Calculated properties

Crystal & Case & Functional & Remark & Shortest bond length Zn-O [Å] & Longest bond length Zn-O [Å] \\
\hline
InGaZnO$_{4}$ (amorphous, bare surface) & surface Zn atom (bonded to 4 O; 1.7 Å below the adsorbate-free surface's top heavy atom) beside intact adsorbed SiH3(NiPr2), adsorbed at a surface density of 0.86 × 10¹⁴ per cm² & r2SCAN+rVV10 & one small patch, and a learned potential made the glass; partly dissociated, with a bond stretched by over 18%; at best metastable, as a reacted form is lower; a bond of the surface opens & 1.92 & 2.10 \\